Simulation summary

1. a-InGaZnO4 obtained at a quenching rate of 3 K ps⁻¹, O atom (neighbours Ga at 1.85 Å (which has 5 O), Zn at 2.15 Å (4 O), In at 2.23 Å (6 O), In at 2.25 Å (5 O); 2.44 Å from the defect) at an O vacancy (charge +2; the missing O was bonded to 2 In and 1 Ga; nearest metals Ga at 2.3 Å, In at 2.5 Å, Zn at 2.6 Å, In at 2.9 Å and Zn at 3.2 Å), 1 eV broadening, energy scale calibrated to ZnO's measured peak: r²SCAN with a full core hole (remark: such values missed their lab check; a learned potential made the glass; includes a lasting rearrangement of the glass) E_onset (O K-edge, σ = 0.25 Mb) 531.93 eV, E_centroid (O K-edge XAS, 528–548 eV) 538.53 eV, photon energy of the 1st of 3 absorption maxima at the oxygen K edge 533.7 eV, O K-edge photoabsorption peak location (no. 2 of 3) 538.2 eV, E_peak (O K-edge absorption, peak 3 of 3) 543.6 eV